Simulation summary

ZnF2 (110) surface, reaction Zn(NMe3)* + 2 F* → Zn vacancy + ZnF2(NMe3)(g) at a top Zn atom (originally bonded to 5 F), surface unit cell of 1.65 nm² by rev-vdW-DF2//r2SCAN+rVV10 (remark: not checked against measurements) -> desorption energy (E_des) of the etch product 3.65 eV
HfF4(100) + 1 HfF4 unit, reaction Hf(OCH3)3* + F* → HfF(OCH3)3(g) at the added Hf atom (originally bonded to 6 F), surface unit cell of 1.52 nm² by r2SCAN+rVV10 (remark: not checked against measurements) -> desorption energy (E_des) of the etch product 3.21 eV
β-ZrF4(100) bearing one additional ZrF4 unit, reaction Zr(OiPr)* + 3 F* → ZrF3(OiPr)(g) at the added Zr atom (originally bonded to 6 F), surface unit cell of 1.54 nm² by rev-vdW-DF2//r2SCAN+rVV10 (remark: not checked against measurements) -> desorption energy (E_des) of the etch product 1.56 eV
α-AlF3(01-12) at its sixfold site, reaction Al(PMe3)* + 3 F* → Al vacancy + AlF3(PMe3)(g) at a top Al atom (originally bonded to 6 F), 1.92 nm² cell by RPBE//r2SCAN+rVV10 (remark: not checked against measurements; a state may be metastable) -> desorption energy (E_des) of the etch product 2.70 eV